Computed values

With PBE, we obtain for NbSiC2 in P-4m2 a density of states within about 0.2 eV of the Fermi energy of 0.653 states/eV per atom, a mean Fermi velocity ⟨vF⟩ of 3.452 10⁵ m/s, a Voigt–Reuss–Hill shear modulus of 47.07 GPa, a Hill-averaged Young's modulus of 130.3 GPa, a C11 of 324.5 GPa and a C12 of 82.57 GPa.
With PET-OMat-S (machine-learned potential), we obtain for Zr2NbWC4 in C2/m (-2.4% axial strain in the [100] direction) an energy relative to the unstrained structure of 8.062 meV/atom and a uniaxial normal stress (compression negative) of -8.959 GPa.
Calculations on ordered Ti0.5Hf0.5Si0.5Ge0.5 in Pmmm (lattice parameters set to TiNbSiGe values) with PBEsol yield an average nearest-neighbor distance ⟨dNN⟩ of 2.565 Å and a Hf-site bond length averaged over the 12 nearest neighbours of 2.871 Å.
With PBEsol, we obtain for a 2D sheet of Cd3Pb2SiCl18 an electron affinity of 6.12 eV.
Calculations on MgCdPCl in Pmm2 with RPBE yield an enthalpy of formation of -0.76 eV/atom.
With PBEsol, we obtain for TaN in I41md a calculated lowest direct band-gap energy E_dir of 0.854 eV.
With mBJ, we obtain for Ni3TeO6 in R3 a net spin moment of 0.20 μ_B/atom.
With PBEsol, we obtain for cubic Rb2SnBr6 (at 4 gigapascals) (remark: doubtful) an orientationally averaged electronic relative permittivity εr,∞ of 4.457 and a n∞ (orientational average) of 2.111.
Calculations on Na3Ag3FeO4 in P63mc with PBE+U yield a maximum local spin moment of 4.060 Bohr magnetons.
Calculations on AlGaPAs in Cm with PBEsol (remark: doubtful) yield an electron effective mass m* of 0.33 mₑ.
Calculations on CoPt2NiAl4 in Pm with SevenNet-l3i5 (machine-learned potential) yield a Voigt–Reuss–Hill shear modulus of 49.82 GPa, a Hill-averaged Young's modulus of 136.1 GPa, a ν_VRH of 0.366, a polycrystalline P-wave velocity of 4.978 km/s, a vt (polycrystal) of 2.291 km/s and a Debye characteristic temperature from elastic data of 323.0 K.
Calculations on Co3NiSi8 in C2/m (+3% biaxial strain in the (100) plane) with RPBE yield a density of states within about 0.4 eV of the Fermi energy of 0.289 states/eV per atom.
With PBEsol, we obtain for InCo in Pm-3m a density of states within about 0.2 eV of the Fermi energy of 0.673 states/eV per atom, a mean Fermi velocity ⟨vF⟩ of 3.694 10⁵ m/s, a spin polarization near the Fermi level of 31.73 %, a Voigt–Reuss–Hill shear modulus of 55.14 GPa, a Hill-averaged Young's modulus of 147.4 GPa and a C11 of 183.9 GPa.
With PBEsol, we obtain for NaCuNb2O6 in R3 (remark: doubtful) a hole conductivity effective mass (directional harmonic mean) of 3.567 mₑ.
Calculations on ordered ZrGe0.5Si0.5O4 in I-4 with HSE06@PBE yield a calculated band gap Eg of 6.03 eV.
With PET-OMAD-S (machine-learned potential), we obtain for Zn7SSe6 in Imm2 a Voigt–Reuss–Hill shear modulus of 28.96 GPa, a Hill-averaged Young's modulus of 75.48 GPa, a ν_VRH of 0.303, a polycrystalline P-wave velocity of 4.433 km/s, a vt (polycrystal) of 2.355 km/s and a Debye characteristic temperature from elastic data of 280.1 K.
Calculations on Ge3C in P63mc with GFN1-xTB (tight binding) yield a B0 of 93 GPa.
With PBEsol, we obtain for Cr2GaAs in P21 (shear strain of +4.5% between the [100] and [010] directions) a net spin moment of 0.27 μ_B/atom.
With PBE, we obtain for a sheet of GeS (+1.5% biaxial strain in its plane) (remark: doubtful: it relaxed to a cell whose proportions differ from the given one's by over 8%) an energy relative to the unstrained structure of 2.432 meV/atom and an average in-plane stress σ2D (+ tensile, − compressive) of 0.636 N/m.
With LDA, we obtain for CuGeO2 in P4/nmm a volume per atom of 12.5 Å³ per atom.
With MACE-MPA-0 (machine-learned potential), we obtain for Mg2GeZn2O5 in R3m (remark: without LO-TO splitting) a highest optical phonon frequency at Γ of 581 1/cm.
With PBEsol, we obtain for LuO2 in P4/nmm a volume per atom of 10.6 Å³ per atom.
With PBE+D3(BJ), we obtain for orthorhombic ZnSiN2 (+3% axial strain in the [010] direction) a hole conductivity effective mass (directional harmonic mean) of 1.125 mₑ, an energy relative to the unstrained structure of 7.644 meV/atom and a uniaxial normal stress (compression negative) of 7.757 GPa.
With r2SCAN+rVV10, we obtain for ordered Sn0.5Ge1.5SiN4 in Pm (remark: doubtful) a hole conductivity effective mass (directional harmonic mean) of 1.817 mₑ.